First-principles data

Compound, System, Theory, Remark, Result
rutile TiO₂ with 1 Ti replaced by Y and 1 by Sb in a supercell of 16 formula units, "most stable of the configurations tested, unstressed, monoclinic Cm", r²SCAN+rVV10, not checked against measurements; the rutile cell can't hold a distortion that may lower it, mean bond length of Ti 1.955 Å; shortest bond of Ti 1.857 Å; effective coordination number of Ti 5.8; largest displacement of Ti from its ideal site 0.13 Å; mean bond length of Y 2.187 Å; shortest bond of Y 2.172 Å
rutile-type TiO₂ with 1 Er on the Ti sublattice and 1 F on the O sublattice per 16-formula-unit cell, "most stable of the configurations tested, unstressed, monoclinic Cm", r²SCAN+rVV10, not checked against measurements; the rutile cell can't hold a distortion that may lower it, mean bond length of Ti 1.953 Å; shortest bond of Ti 1.806 Å; effective coordination number of Ti 5.9; largest displacement of Ti from its ideal site 0.21 Å; mean bond length of Er 2.154 Å; shortest bond of Er 2.121 Å